DFT results

crystal  symmetry  system  theory  remark  result
BaLu2O4  Pnma  interstitial Lu, in the growth that favours it most  r2SCAN with HSE06 band edges  further charges may be stable  defect formation enthalpy with the Fermi energy at midgap 1.30 eV
γ-germanium nitride  Fd-3m, no. 227  Si_{N} defect, in equilibrium with the competing phases the host would decompose into  r2SCAN with HSE06 band edges  -  ΔEf(q = +3) with the Fermi energy at the VBM 2.70 eV
NiIr₂Ge₄  C2/m, no. 12  -  r²SCAN  -  principal EFG component Vzz at the Ir site 14.1 ×10²¹ V/m²; quadrupole asymmetry parameter for iridium 0.52
MoPt₁₂Ga₃  P4/mmm, no. 123  -  r²SCAN  -  Weiss temperature θW 171 K
FeCoGe4  Cmmm  -  r2SCAN+SOC  -  orbital moment per Fe atom (M ∥ a) 0.010 μ_B; orbital moment per Co atom (M ∥ a) 0.027 μ_B; Fe orbital moment for magnetization along the b axis 0.017 μ_B
La(H2PO2)3  P-1  at 300 K  r²SCAN  -  median free path of the heat carriers 22 nm; median relaxation time of heat-carrying phonons 8.2 ps
ScOsB2  Pnma  -  r²SCAN  -  principal EFG component Vzz at the Os site 17.2 ×10²¹ V/m²; quadrupole asymmetry parameter for osmium 0.49
ordered Hf₀.₅Ti₀.₅Fe₂  P-3m1, no. 164  -  r2SCAN+SOC  -  mL(Hf) with spins along the c direction -0.044 μ_B; orbital moment per Hf atom (M ∥ a) -0.037 μ_B; orbital moment per Ti atom (M ∥ a) -0.024 μ_B